{"formula": "CaMgIn2", "sg": "Fm-3m", "xc": "LDA", "bulk elastic modulus [GPa]": 47}